Ta3Be2Si (Cmcm) / LDA / formation energy from the elements -0.47 eV/atom
Na$_{2}$Ba$_{2}$(O$_{2}$)$_{3}$ (C2/m) / r2SCAN / hole self-trapping energy 1.08 eV / separation between the STH level and the top of the valence band 2.54 eV
CrPO$_{4}$ (C2/m) / HSE06 / theoretical lowest direct bandgap 4.21 eV
NaAsTe (R$\bar{3}$) / r2SCAN / formation energy from the elements -0.56 eV/atom
CaBiZnO2(AsO4) (Pnma), (101) surface / r2SCAN / IP 5.91 eV
Ag$_{4}$SiO$_{4}$ (P4$_{2}$/n) / HSE06 / theoretical band gap E$_{g}$ 1.85 eV
NaMgAs (P4/nmm), V$_{As}$ center / the study of a defect in DD-RSH-CAM (with r2SCAN's lattice and size correction) / min(E$_{T}$ − E$_{V}$, E$_{C}$ − E$_{T}$) for the deepest defect level in DD-RSH-CAM 0.62 eV
SrLaMg2O3F3 (Pmc21), (100) surface / r2SCAN / E$_{surf}$ 0.90 J/m²
Ba$_{6}$Ga$_{2}$TeO$_{12}$ (Fmmm) / r2SCAN+rVV10 / density 6.51 g/cc / E$_{compound}$ − E$_{competing}$ phases 22 meV per atom / cohesive energy per atom 5.28 eV/atom
PaHf$_{2}$O$_{2}$N$_{3}$(010) (Cmcm) / r2SCAN / IP 5.74 eV
Fe$_{2}$Cr$_{3}$O$_{12}$ (R$\bar{3}$) / r2SCAN+U+rVV10 / highest magnetic moment on any atom 3.97 Bohr magnetons / μ_0M_s 0.00 T / ferromagnetic stabilization energy relative to the lowest competing magnetic order -10 meV per magnetic atom
Ca$_{6}$Ti$_{5}$O$_{14}$H$_{3}$(OH) (Pm), spin polarisation off / r2SCAN+U / density 3.55 g/cc
AlIr2O6 (Cmmm) / r2SCAN / average volume per atom 10.1 A^3/atom
Bi2Sn2Te3 (R-3m) / r2SCAN+rVV10 / net magnetization 0.00 μB/atom
LaCo2Al9 (I41/amd), (101) surface, no spin / r2SCAN / E$_{surf}$ 1.16 J/m²
NiPd$_{3}$ (P$\bar{3}$m1) / r2SCAN (remark: the magnetic order is undecided) / net magnetization 0.00 μB/atom
CaHfN2 (R-3m) / HSE06 / theoretical band gap E$_{g}$ 1.46 eV
Ni$_{5}$GaAs (P4/mmm) / r2SCAN / formation energy from the elements -0.28 eV/atom
BiMg$_{16}$Si$_{7}$O$_{31}$F (Cm) / r2SCAN0 / formation energy from the elements -2.96 eV/atom
Zn2In2Te5 (C2), interstitial H / r2SCAN+rVV10, against HSE06's band edges / donor ionization energy ΔE$_{D}$ from the conduction band edge 0.77 eV / E$_{A}$ − E$_{V}$ 0.96 eV / trap depth of the deepest defect level, relative to the nearest band edge 0.77 eV / formation energy of H_i⁺ at the VBM 0.81 eV
Nb$_{2}$Se$_{3}$ (P2$_{1}$/m) / r2SCAN / shear modulus G 44 GPa / Young's modulus of elasticity 109 GPa
Nb$_{2}$S (Cmcm) / r2SCAN+D4 / bulk modulus 186 GPa
Ag$_{2}$CoO$_{2}$(01$\bar{1}$5) (R$\bar{3}$m), spin polarisation off / r2SCAN+U+rVV10 / E$_{surf}$ 1.42 J/m²
Mg2Cd2Te3Se (C2) / r2SCAN+rVV10 / net magnetization 0.00 μB/atom